Calculated properties

Within r2SCAN, Cl1 Ho1 Mo1 O4 [C2/m, No. 12] is found to have an n-type DOS effective mass of 1.5 m_e, a CB effective density of states at room temperature of 4.7e+19 cm^-3, an energy offset of the second conduction band from the first of 0.35 eV, a m_h of 1.7 m_e, a valence band DOS mass of 9.5 m_e and a hole effective density of states (Nv) at room temperature of 7.3e+20 cm^-3.
BaAlTaO5 [C2/c] was studied in r2SCAN, where its n-type DOS effective mass equals 6.3 m_e, its CB effective density of states at room temperature equals 4e+20 cm^-3, its energy offset of the second conduction band from the first equals 0.04 eV, its m_h equals 2.3 m_e, its valence band DOS mass equals 4.4 m_e and its hole effective density of states (Nv) at room temperature equals 2.3e+20 cm^-3.
Within r²SCAN+rVV10, Ac2 Tb1 Te6 Tl3 [C2/m, No. 12] is found to have an n-type DOS effective mass of 1.8 m_e, a CB effective density of states at room temperature of 5.9e+19 cm^-3, an energy offset of the second conduction band from the first of 0.17 eV, a m_h of 0.28 m_e, a valence band DOS mass of 0.26 m_e and a hole effective density of states (Nv) at room temperature of 3.4e+18 cm^-3.
Within r²SCAN+rVV10, As4 S7 Sn1 [P21/m, No. 11] is found to have an n-type DOS effective mass of 0.49 m_e, a CB effective density of states at room temperature of 8.5e+18 cm^-3, an energy offset of the second conduction band from the first of 0.10 eV, a m_h of 0.33 m_e, a valence band DOS mass of 0.34 m_e and a hole effective density of states (Nv) at room temperature of 5e+18 cm^-3.
Within r2SCAN, Ag1 Al3 As2 Se2 [P-4m2, No. 115] is found to have an n-type DOS effective mass of 0.17 m_e, a CB effective density of states at room temperature of 1.8e+18 cm^-3, an energy offset of the second conduction band from the first of 0.12 eV, a m_h of 1.1 m_e, a valence band DOS mass of 2.8 m_e and a hole effective density of states (Nv) at room temperature of 1.2e+20 cm^-3.
Within r²SCAN+rVV10, C14H15N5S [P-1, No. 2] is found to have an n-type DOS effective mass of 7.5 m_e, a CB effective density of states at room temperature of 5.2e+20 cm^-3, an energy offset of the second conduction band from the first of 0.15 eV, a m_h of 2.1 m_e, a valence band DOS mass of 2.2 m_e and a hole effective density of states (Nv) at room temperature of 8.2e+19 cm^-3.
Bi1 Cs1 O8 Se2 [R-3, No. 148] was studied in r2SCAN, where its n-type DOS effective mass equals 0.71 m_e, its CB effective density of states at room temperature equals 1.5e+19 cm^-3, its energy offset of the second conduction band from the first equals 1.22 eV, its m_h equals 8.1 m_e, its valence band DOS mass equals 14 m_e and its hole effective density of states (Nv) at room temperature equals 1.4e+21 cm^-3.
Ca3 Cl8 K2 [C2/m, No. 12] was studied in r²SCAN+rVV10, where its n-type DOS effective mass equals 0.54 m_e, its CB effective density of states at room temperature equals 1e+19 cm^-3, its energy offset of the second conduction band from the first equals 0.38 eV, its m_h equals 8.6 m_e, its valence band DOS mass equals 10 m_e and its hole effective density of states (Nv) at room temperature equals 8e+20 cm^-3.